DFT-PBEsol gives substitutional S on the Sc sublattice at the L12 Al3Sc Σ11[1-10](113) STGB (one impurity atom per 1.11 nm²) (remark: not checked against measurements; the solute relaxes over 1 Å off that site) a segregation energy from a substitutional site in bulk Al3Sc (negative if bound) (most stable site) of -1.41 eV.